DFT results

crystal	space group	case	method	energy relative to the unstrained cell [meV/atom]	mean in-plane stress, positive in tension [GPa]
Nb4TaC5	#166	+4.5% isotropic strain within the (0001) plane	PBE	75.22	22.44